DFT results

| compound | space group | case | functional | result |
|---|---|---|---|---|
| InAlN<sub>2</sub> | P3m1, trigonal | +0.8% equibiaxial strain in (0001) | GGA-PBEsol | lattice constant a 3.334 Å; lattice constant c 5.423 Å; density 5.402 g/cm³; mean distance to the nearest neighbour 1.959 Å; shortest distance from In to its first shell of neighbours 2.100 Å; longest distance from In to its first shell of neighbours 2.180 Å |
| CoRu3Si4 | Pm | -0.75% uniaxial strain along [100] | GGA-PBE | lattice constant a 5.643 Å; lattice constant b 2.968 Å; lattice constant c 6.302 Å; density 7.465 g/cm³; mean distance to the nearest neighbour 2.394 Å; shortest distance from Co to its first shell of neighbours 2.348 Å |